DFT results

With rev-vdW-DF2//r2SCAN+rVV10, we obtain for the reaction RuCp2 → Ru(C5H5)* + C5H5* (opening one of the surface's Si-Si bonds; RuCp2 = bis(cyclopentadienyl)ruthenium) on Si(110) covered by a monolayer of hydrogen (one atom bound to each uppermost Si) (lateral cell area: 1.25 nm²) (remark: not checked against measurements; the product isn't quite the equation's) an E(adsorbed products) − E(separated reactants) of 0.80 eV.
With r2SCAN+rVV10, we obtain for the reaction Ru(cymene)(chd) → Ru(chd)* + cymene* (Ru(cymene)(chd) = (1,3-cyclohexadiene)(p-cymene)ruthenium) at a full inhibitor layer of bis(dimethylamino)dimethylsilane (bound by SiMe2(NMe2)2 → SiC4H12N* + C2H6N*; 1.1 per nm²), less one molecule per cell, on TiN (100), bare (lateral cell area: 1.78 nm²) (remark: not checked against measurements) an E(adsorbed products) − E(separated reactants) of -1.74 eV.
With optB88-vdW//r2SCAN+rVV10, we obtain for the reaction O-H* + Hf(NMe2)4 → O-Hf(NMe2)3* + HNMe2 (Hf(NMe2)4 = tetrakis(dimethylamido)hafnium) at a full inhibitor layer of dichlorodimethylsilane (bound by SiMe2Cl2 + H* → SiC2H6Cl* + HCl; 3.3 per nm²), less one molecule per cell, on non-crystalline HfO$_{2}$ with 6.7 surface OH groups per square nanometer (lateral cell area: 1.19 nm²) (remark: not checked against measurements; one patch of a glass that a learned potential made) an E(adsorbed products) − E(separated reactants) of -1.37 eV and a ΔE, separated reactants → separated products of -1.18 eV.
Calculations on the reaction Co(C5H5)(CO)* + H2 → CoH(CO)* + CpH on amorphous Si3N4 with 4.3 NH2 and 4.3 NH per nm², carrying the product of CoCp(CO)2 → Co(C5H5)(CO)* + CO (1.16 nm² cell) with r2SCAN+rVV10 (remark: not checked against measurements; its edge-sharing tetrahedra may be unusually reactive; one patch of a glass that a learned potential made; the precursor's own reaction is doubtful; the reference surface relaxed to a lower form; the slab has a lower form) yield an E(adsorbed products) − E(separated reactants) of 1.02 eV, a ΔE, separated reactants → separated products of 1.60 eV, a reaction energy from the separated reactants to the separated products, with the surface annealed of 1.30 eV and an energy cost of desorbing the volatile by-product of 0.58 eV.
With rev-vdW-DF2//r2SCAN+rVV10, we obtain for the reaction MoOCl4 → MoOCl3* + Cl* (opening one of the surface's Si-Ge bonds) on Si$_{0.5}$Ge$_{0.5}$(100)(2×1) at 1 ML H coverage (one H on each dimer atom) (lateral cell area: 1.22 nm²) (remark: not checked against measurements; one random arrangement of the alloy; other bonds change too) an E(adsorbed products) − E(separated reactants) of -0.71 eV.
With optB88-vdW//r2SCAN+rVV10, we obtain for the reaction Ru(tmm)(CO)3 → Ru(tmm)(CO)2* + CO* (Ru(tmm)(CO)3 = tricarbonyl(trimethylenemethane)ruthenium) at a full inhibitor layer of imidazole (bound by imidazole → C3H3N2* + ½ H2; 6.1 per nm²), less one molecule per cell, on bare Cu(111) (1.48 nm² cell) (remark: not checked against measurements; a surface atom is drawn up, over an unknown barrier) an E(adsorbed products) − E(separated reactants) of 0.89 eV.
Calculations on the reaction Hf(NMe2)4 → Hf(NMe2)3* + NMe2* (Hf(NMe2)4 = tetrakis(dimethylamido)hafnium) on hydroxylated hexagonal La$_{2}$O$_{3}$(0001) slab with a surface OH concentration of 10.0 nm⁻² (lateral cell area: 1.20 nm²) with optB88-vdW//r2SCAN+rVV10 (remark: not checked against measurements; the slab has a lower form; the surface has many forms, and lower ones may exist) yield an E(adsorbed products) − E(separated reactants) of -1.48 eV.
Calculations on the reaction OMe* + MoCl5 → Cl* + MoCl4(OMe) on OCH$_{3}$-functionalized α-cristobalite SiO$_{2}$(101) (4.9 groups nm⁻²) (lateral cell area: 1.63 nm²) with rev-vdW-DF2//r2SCAN+rVV10 (remark: not checked against measurements) yield an E(adsorbed products) − E(separated reactants) of -0.56 eV, a ΔE, separated reactants → separated products of 0.01 eV and an energy cost of desorbing the volatile by-product of 0.58 eV.
Calculations on the reaction Ru(EtCp)2 → C14H17Ru* + H* (by C-H scission, and then H2O leaves to the gas; Ru(EtCp)2 = bis(ethylcyclopentadienyl)ruthenium) at a full inhibitor layer of pyridine (bound by pyridine → pyridine*; 1.9 per nm²), less one molecule per cell, on disordered RuO$_{2}$ adlayer on Ru(0001) with surface OH coverage of 3.8 per nm² (model of native RuOx on Ru) (lateral cell area: 1.57 nm²) with r2SCAN+rVV10 (remark: not checked against measurements; one patch of a glass that a learned potential made) yield an E(adsorbed products) − E(separated reactants) of -0.96 eV and a ΔE, separated reactants → separated products of 0.17 eV.
With optB88-vdW//r2SCAN+rVV10, we obtain for the reaction NiCp2 → Ni(C5H5)* + C5H5* (NiCp2 = bis(cyclopentadienyl)nickel) at a full inhibitor layer of aniline (bound by aniline → C6H6N* + ½ H2; 1.9 per nm²), less one molecule per cell, on bare (0001) face of ruthenium (lateral cell area: 1.57 nm²) (remark: not checked against measurements) an E(adsorbed products) − E(separated reactants) of -3.98 eV.
With rev-vdW-DF2//r2SCAN+rVV10, we obtain for the reaction O-H* + MoO2Cl2 → O-MoO2Cl* + HCl at a full inhibitor layer of octylphosphonic acid (bound by OctPO3H2 → OctPO3H2*; 4.5 per nm²), less one molecule per cell, on non-crystalline Al$_{2}$O$_{3}$ with 7.2 surface OH groups per square nanometer (lateral cell area: 1.11 nm²) (remark: not checked against measurements; one patch of a glass that a learned potential made; the reference layer relaxed to a lower form; the slab has a lower form) a ΔE, separated reactants → separated products of 0.46 eV.
With HSE06-D3(BJ)//r2SCAN+rVV10, we obtain for the reaction O-H* + MoCl5 → O-MoCl4* + HCl at a full inhibitor layer of pyridine (bound by pyridine → C5H4N* + H*; 2.0 per nm²), less one molecule per cell, on amorphous MoO$_{3}$ slab with a surface OH density of 4.1 per nm², modeling the native oxide on molybdenum (lateral cell area: 1.46 nm²) (remark: not checked against measurements; a structure isn't fully relaxed; one patch of a glass that a learned potential made) a ΔE, separated reactants → separated products of -1.05 eV.